Computed values

pristine α-Al<sub>2</sub>O<sub>3</sub>(0001), etch step CH3F(g) → CH3 (on 1 O) + F (on 1 Al) (CH3F breaking its C-F bond), in-plane supercell area: 1.37 nm2 / transition-state theory on ωB97M-V//r2SCAN+rVV10 (remark: not checked against measurements) / log10 r (r in s⁻¹ per free site) from the gas phase at 1 Torr, 250 °C -1.4 / log10 r (r in s⁻¹ per free site) from the gas phase at 1 Torr, 600 °C 0.2 / lg(k/s⁻¹) at 25 °C, reactant already adsorbed -9.4 / lg(k/s⁻¹) at 250 °C, reactant already adsorbed 0.1 / lg(k/s⁻¹) at 600 °C, reactant already adsorbed 5.2
aqueous cleavage of the Si-O bond of Si(OSi(OH)3)2F-OSi(OH)3 (a cluster model of SiO2) by HF with H3O⁺, extra explicit H2O: 3, etchant: 1 mol/L, preassociated, mechanism: associative / ωB97M-V/C-PCM//B3LYP-D4 (remark: this method missed its lab check) / activation free energy at 25 °C (largest rise from the reactants or any earlier minimum) 77.2 kJ/mol / log10 of the Eyring rate constant per bond (s⁻¹) at 25 °C and 1 M preassociated etchant -0.7
InGaZnO<sub>4</sub> with an amorphous structure, O atom (bonded to 3 In; 3.21 Å from the defect) at an O vacancy holding one H (charge -1; as H on metal; the missing O was bonded to 3 In and 1 Zn; nearest metals Zn at 1.6 Å, In at 2.0 Å, In at 2.3 Å, In at 2.5 Å and Ga at 3.6 Å) / r2SCAN (remark: not checked against measurements; a learned potential made the glass; metals trap two of the electrons, and in HSE06 such forms are almost never as stable as charge +1; without the cell's charged background, about 0.2 eV higher per unit of positive charge; with the core hole its sign may differ) / O 1s binding energy shift without final-state effects, relative to the O average in the defect-free film -0.38 eV / change in the atom's initial-state O 1s binding energy on introducing the defect 0.04 eV
reaction of H<sub>3</sub>PO<sub>4</sub> with ZrF<sub>3</sub>–OZr(OH)<sub>3</sub> (model compound for ZrO<sub>2</sub>) that cleaves the Zr–O linkage in aqueous solution, 1 M etchant, 3 more waters treated explicitly, bond from the metal to the incoming group forms first / ωB97M-V/SMD//B3LYP-D4 (remark: this method missed its lab check; includes the metal's uptake of water; the metal may hold too few waters; forms with a further bridge, which can be much lower, were left out) / G(reactant complex) − G(separated reactants) at 25 °C -94.7 kJ/mol / Gibbs free energy change at 25 °C from the separated reactants to transition state 1 (Zr-O bond-forming step) -76.8 kJ/mol / free-energy difference at 25 °C (first intermediate, with the bond intact and a non-water entering group attached to the metal, minus separated reactants) -137.9 kJ/mol / G<sub>rel</sub> of the 2nd TS (2 H transfers, T = 25 °C, zero at isolated reactants) -92.7 kJ/mol / ΔG(separated reactants → Int2) at 25 °C, with the bond still intact and a new ligand other than water on the metal -136.6 kJ/mol / ΔG‡ for Zr-O bond formation via TS3 measured from the separated reactants at 25 °C -100.4 kJ/mol
amorphous HfO2 with 6.7 F per nm², C atom (bonded to 3 H and Si; one of 3 alike) of intact adsorbed SiMe3(NMe2), coverage 0.84 per nm² / HSE06 ΔSCF on r2SCAN+rVV10 geometries (remark: not checked against measurements; one small patch, and a learned potential made the glass; the surface is metastable, as it has a lower form) / C 1s core-level shift (CLS) from the C site with 3 H and one Si as nearest neighbors in an isolated DMATMS molecule 0.58 eV
isolated neutral Al–Ag atom pair, lowest state identified, atoms colliding head-on, vs. initial relative kinetic energy / scalar-relativistic Hartree-Fock (remark: not checked against measurements) / minimum interatomic separation R<sub>min</sub> in a collision at 1000 eV 0.525 angstrom / minimum interatomic separation R<sub>min</sub> in a collision at 3000 eV 0.3548 angstrom
SiH<sub>3</sub>CH<sub>3</sub>* on Si-terminated NbSi<sub>2</sub>(10-12) / detailed balance with unit sticking on r2SCAN+rVV10//rev-vdW-DF2 (remark: the same calculation in rev-vdW-DF2 missed its lab check on binding energies) / lg(k<sub>des</sub>/s⁻¹) at T = 200 °C 7.2 / lg(k<sub>des</sub>/s⁻¹) at T = 300 °C 8.8 / lg(k<sub>des</sub>/s⁻¹) at T = 400 °C 10.0
N at the coincidence interface of Ru(0001) with Ta-terminated WC-type TaN(0001), one solute atom per 1.01 nm², matched at 16:13 surface cells, rotated by 13.9°, TaN strained by 2.2% and 2.2% / r2SCAN (remark: not checked against measurements; an idealized interface, with no sites tried inside the TaN; the host has moments that may be an artifact; the conductor would break within itself first) / ΔE<sub>FS</sub> of an interstitial solute, bulk Ru site to TaN fracture surface (negative if bound) -4.85 eV
Dy-doped wurtzite GaN with Dy on 4.17% of cation sites, stress-free, Ga<sub>46</sub>Dy<sub>2</sub>N<sub>48</sub> SQS supercell, one configuration / r2SCAN (remark: the same calculation in HSE06 missed its lab check; 4f levels left out) / theoretical bandgap energy (counting any defect levels) 2.38 eV
interstitial O in amorphous In-Ga-Zn oxide (In:Ga:Zn = 3:2:1), at a site where it rests at charge 0 as a peroxide ion, with O bonded to Zn at 2.10 Å, In at 2.13 Å, In at 2.37 Å, and O bonded to Ga at 2.08 Å, In at 2.27 Å, In at 2.58 Å, Fermi level at the conduction band minimum, against ½O2 / HSE06 (relaxed in HSE06) (remark: a learned potential made the glass; not checked against measurements, and a related check on crystals missed; one site in one model) / formation energy at charge 0 1.01 eV / formation energy at charge -1 0.80 eV / formation energy at charge -2 -0.51 eV
RhCl(CO)2 adsorbed on Al/Rh-terminated RhAl(110) precovered with 11.9 H per nm², 1.01 nm² cell / rev-vdW-DF2 / q<sub>Bader</sub>(ads) -0.97 e / work function change upon adsorption, ΔΦ 0.39 eV / upper end of the adsorbate's harmonic vibrational spectrum 2016 cm^-1
YAG (Al<sub>5</sub>Y<sub>3</sub>O<sub>12</sub>) [Ia-3d, #230], interstitial Na (Na<sub>i</sub>) / r2SCAN (remark: this charge state isn't settled) / nearest-neighbour Na–O distance, charge state 0 1.99 angstrom
Σ19(331) STGB with a [1-10] tilt axis in bcc-W / r2SCAN (remark: not checked against measurements) / W<sub>sep</sub> 4.85 J/m2
4H-SiC, Ga-vacancy pair (GaSi–VC), hk configuration, Si(h) and C(k) sites, total magnetic moment 0 μ_B for q = +1 and 1 μ_B for q = 0 / r2SCAN (remark: this method missed its lab check) / (0/+1) level relative to the valence band maximum 1.65 eV / (0/+1) level's depth below the conduction band minimum 0.96 eV
beta-Si<sub>3</sub>N<sub>4</sub> [P6<sub>3</sub>/m, #176], H replacing N (HN), N site at Wyckoff 2c (3-fold axis), q = +2, without phonon–carrier scattering, defect density 1e20 cm⁻³, orientational average / r2SCAN + T-matrix and Boltzmann transport (remark: this method missed its lab check on dopants that give free carriers; this method makes the pure crystal's conductivity far too high; rough, as a distortion around the defect is nearly unstable) / LTC at 300 K with the defect modelled solely by its mass difference ΔM 192 W/(m K)
Nb_Mo in free-standing monolayer 2H-MoS<sub>2</sub> under 2% biaxial tensile strain / r2SCAN+rVV10 (remark: such values missed their lab check) / (0/+1) level relative to the valence band maximum -0.28 eV / (0/+1) level's depth below the conduction band minimum 1.57 eV / (+1/0) charge transition level relative to the vacuum level -6.29 eV / (−1/0) level relative to the valence band maximum 0.48 eV / (−1/0) level's depth below the conduction band minimum 0.81 eV / (0/-1) charge transition level relative to the vacuum level -5.53 eV
Si(001)-(2×1) with H on the surrounding sites and one Ga atom in the nearest non-bonded equivalent top-layer site, reaction SiH2Cl2(g) → SiH2Cl* + Cl* (dissociative adsorption) at the two atoms of one dimer (bare Si and bare Si), no H on Ga, 2.36 nm² surface cell / transition-state theory on HSE06-D3(BJ)//r2SCAN+rVV10 (remark: r2SCAN+rVV10 missed its lab check on barriers) / common logarithm of the rate constant in s⁻¹ for the adsorbed reactant to cross the barrier at 1000 °C 11.4
amorphous Ga-Zn oxide (Ga:Zn = 5:1), Ga atom (neighbours O at 1.82, 1.83, 1.86 and 1.89 Å; nearest metal Ga at 2.90 Å; 4.24 Å from the defect) at an O vacancy holding one H (charge 0; as H on metal; the missing O was bonded to 2 Ga and 1 Zn; nearest metals Ga at 1.7 Å, Ga at 1.8 Å, Zn at 2.4 Å, Ga at 2.9 Å and Ga at 3.1 Å) / r2SCAN (remark: a learned potential made the glass; this form is never the stable one in HSE06) / spin-up minus spin-down s-electron count in the atomic PAW sphere 0.001 electrons / spin-up minus spin-down p occupancy of the atom's PAW sphere 0.002 electrons / on-site d spin population (PAW sphere) 0.001 electrons
protonolysis reaction MoO<sub>2</sub>F<sub>2</sub>(g) + HCOOH(g) → MoO<sub>2</sub>(HCOO)F(g) + HF(g) / PBE0-D3(BJ)//ωB97X-D3(BJ) (remark: the same calculation in ωB97M-V missed its lab check on transition metals' reaction enthalpies) / 298 K reaction enthalpy 17.8 kJ/mol
the reaction Al(C2H5)2F* → Al(C2H5)2* + F* on Al-terminated RuAl(100) / harmonic transition-state theory on r2SCAN+rVV10//rev-vdW-DF2 (remark: the same calculation in rev-vdW-DF2 missed its lab check on barriers) / log10 of the rate constant of the forward reaction in s⁻¹ at 200 °C 0.9 / log10 of the rate constant of the forward reaction in s⁻¹ at 300 °C 3.1 / log10 of the rate constant of the forward reaction in s⁻¹ at 400 °C 4.7 / log10 of the reverse reaction rate per site in s⁻¹ at unit coverages and 300 °C 10.9 / log₁₀ of the surface reaction probability per collision from the gas phase at 300 °C 0.0
Ru(0001)/a-SiO<sub>2</sub>/Ru(0001) stack with 1.1 extra O atoms per nm², model's 18 Ru atoms bonded to nine Ru in the electrode in a stack / PBEsol on r2SCAN geometries (remark: atoms' shifts narrowly missed their lab check; one small model of the interface) / mean initial-state Ru 3d binding energy shift relative to the electrode-interior average -0.28 eV / min. initial-state Ru 3d BE shift vs. the mean BE inside the electrode -0.33 eV / upper end of the range of initial-state Ru 3d XPS shifts relative to the mean line within the electrode -0.20 eV
SiI<sub>4</sub>(ads) on TiSi<sub>2</sub>(021) (C49 structure, Si termination, a < c < b) / detailed balance with unit sticking on optB88-vdW//rev-vdW-DF2 (remark: the same calculation in rev-vdW-DF2 missed its lab check on binding energies; some starts fell apart, so it may be short-lived) / lg(k<sub>des</sub>/s⁻¹) at T = 200 °C 9.5 / lg(k<sub>des</sub>/s⁻¹) at T = 300 °C 10.8 / lg(k<sub>des</sub>/s⁻¹) at T = 400 °C 11.6
ZnTe, interstitial Ta (Ta<sub>i</sub>) / DD-RSH-CAM (remark: a lower state may be missing; this method missed its lab check) / upper limit of the stable charge-state range 2 e / minimum stable charge q<sub>min</sub> -1 e
α-cristobalite SiO2(101) with 4.9 single silanols per nm², C atom (in C4H10AlO4; bonded to H, O and 2 C) of the adsorbed product of the step O-AlMe(OiPr)* + O3 → O-Al(OiPr)(CH2-OOOH)* (earlier: AlMe2(OiPr) monomer binds at O-H and loses Me as CH4), coverage 0.61 per nm² / HSE06 ΔSCF on r2SCAN+rVV10 geometries (remark: its lab check passed, but had no case like this; the product may have lower forms) / C 1s core-level binding energy (CLBE, from the surface's pre-adsorption vacuum level, aligned to one measured peak) 291.93 eV